First-principles data

[LDA] tetragonal Zn2PdMg (I4/mmm): volume = 14 Å³/atom
[MACE-MPA-0 (machine-learned potential)] orthorhombic IrNi2Mn3Hf6 (Immm): formation energy = -0.4 eV/atom